Simulation summary

PET-OMAD-S (machine-learned potential) gives triclinic KAlSeS in P-1 (P-1 ordered phase, 43% dissimilar pairs) a bulk elastic modulus of 17 GPa.
MACE-MPA-0 (machine-learned potential) gives orthorhombic In3BP4 in Amm2 a bulk elastic modulus of 69 GPa.
MACE-MPA-0 (machine-learned potential) gives AgMgPS2O2 in C2 a bulk elastic modulus of 31 GPa.
PET-OMat-S (machine-learned potential) predicts that tetragonal Ti2Mn2Co2GaAl in P-4m2 has a bulk elastic modulus of 170 GPa.